First-principles data

* Hf3Ge3N8 (space group #166), biaxially strained by +3% in the (11-20) plane: OFR2 ΔE vs. the undeformed cell 24.58 meV per atom, average in-plane stress (tensile positive) 11.24 GPa
* B1 indium nitride, uniaxial strain ∥ [111]: -0.5%: DFT-r2SCAN ΔE vs. the undeformed cell 0.321 meV per atom, uniaxial stress (tension positive) -1.632 GPa
* ScAl4N5 (space group I-4m2), -2.25% uniaxial strain along [100]: PET-MAD-S 1.6+D3(BJ) (machine-learned potential) ΔE vs. the undeformed cell 5.489 meV per atom, uniaxial stress (tension positive) -7.198 GPa
* Ca2NI (space group #194), biaxially strained by +3% in the (10-10) plane: DFT-PBEsol ΔE vs. the undeformed cell 13.35 meV per atom, average in-plane stress (tensile positive) 3.070 GPa
* Zr2N2O (space group I4/mmm), +1.6% biaxial strain in the (001) plane: DFT-PBEsol ΔE vs. the undeformed cell 5.449 meV per atom, average in-plane stress (tensile positive) 3.126 GPa
* potassium sodium iridium hydride K2NaIrH6 (space group #225), biaxially strained by -0.8% in the (110) plane: PET-MAD-S 1.6 (machine-learned potential) ΔE vs. the undeformed cell 0.353 meV per atom, average in-plane stress (tensile positive) -0.564 GPa
* Hg2Zn4S5Se (space group R3m), +1% biaxial strain in the (0001) plane: DFT (LDA) ΔE vs. the undeformed cell 1.623 meV per atom, average in-plane stress (tensile positive) 1.220 GPa
* Si3GeSn2 (space group #119), biaxially strained by +2% in the (001) plane: DFT-r2SCAN ΔE vs. the undeformed cell 7.285 meV per atom, average in-plane stress (tensile positive) 2.310 GPa
* h-boron nitride, uniaxial strain ∥ [11-20]: +0.5%: rev-vdW-DF2 ΔE vs. the undeformed cell 0.553 meV per atom, uniaxial stress (tension positive) 4.174 GPa
* aluminum monoxycarbide (Al2CO) (space group #115), biaxially strained by +1% in the (001) plane: TM ΔE vs. the undeformed cell 1.430 meV per atom, average in-plane stress (tensile positive) 2.106 GPa
* In5As4Sb (space group #160), uniaxial strain ∥ [11-20]: -0.75%: DFT-PBEsol ΔE vs. the undeformed cell 0.251 meV per atom, uniaxial stress (tension positive) -0.421 GPa
* MoMnFeAl intermetallic (space group #99), biaxially strained by +3.6% in the (100) plane: MACE-MPA-0 (machine-learned potential) ΔE vs. the undeformed cell 25.20 meV per atom, average in-plane stress (tensile positive) 8.392 GPa
* In2Ga3As4Sb (space group #160), biaxially strained by +2% in the (0001) plane: DFT-r2SCAN ΔE vs. the undeformed cell 7.870 meV per atom, average in-plane stress (tensile positive) 2.323 GPa
* lead tin sulfide Pb3SnS4 (space group #166), biaxially strained by +2.4% in the (0001) plane: DFT-PBEsol ΔE vs. the undeformed cell 7.218 meV per atom, average in-plane stress (tensile positive) 1.871 GPa
* cadmium mercury selenide Cd3Hg2Se5 (space group #119), uniaxial strain ∥ [100]: +2%: r2SCAN+SOC ΔE vs. the undeformed cell 1.497 meV per atom, uniaxial stress (tension positive) 0.830 GPa
* Cd5SSe3Te (space group #160), +2.4% strain along the [11-20] axis, no transverse cell relaxation: PET-MAD-S 1.6 (machine-learned potential) ΔE vs. the undeformed cell 3.748 meV per atom, uniaxial stress (tension positive) 1.668 GPa
* B3PAsSb (space group #156), biaxially strained by -1.5% in the (0001) plane: DFT-PBEsol ΔE vs. the undeformed cell 7.116 meV per atom, average in-plane stress (tensile positive) -5.416 GPa
* Sr3Ti2SnO9 (space group P-3m1), -3.6% uniaxial strain along [11-20]: DFT-r2SCAN ΔE vs. the undeformed cell 14.56 meV per atom, uniaxial stress (tension positive) -10.54 GPa
* ordered chalcopyrite zinc tin phosphide, biaxially strained by +2% in the (001) plane: PET-OMat-S+D3(BJ) (machine-learned potential) ΔE vs. the undeformed cell 5.475 meV per atom, average in-plane stress (tensile positive) 1.925 GPa
* palladium copper antimonide PdCu4Sb (space group #216), +2.25% shear, axes [001] and [110]: PET-OMAD-S (machine-learned potential) ΔE vs. the undeformed cell 0.786 meV per atom, shear stress τ 0.847 GPa
* SiGe (space group #4), uniaxial strain ∥ [100]: -3%: GFN1-xTB (tight binding) ΔE vs. the undeformed cell 7.852 meV per atom, uniaxial stress (tension positive) -3.950 GPa
* calcium ruthenium oxide CaRuO4 (space group #88), +1% biaxial strain in (001), no Poisson relaxation: MACE-MPA-0 (machine-learned potential) ΔE vs. the undeformed cell 1.306 meV per atom, average in-plane stress (tensile positive) 1.504 GPa
* hafnium trisulfide (HfS3) (space group #11), +3.6% shear, axes [100] and [010]: r2SCAN+rVV10 ΔE vs. the undeformed cell 3.135 meV per atom, shear stress τ 1.370 GPa
* Cu2CdSnSeTe3 (space group #8), uniaxial strain ∥ [010]: -3%: MACE-MPA-0 (machine-learned potential) ΔE vs. the undeformed cell 4.194 meV per atom, uniaxial stress (tension positive) -1.491 GPa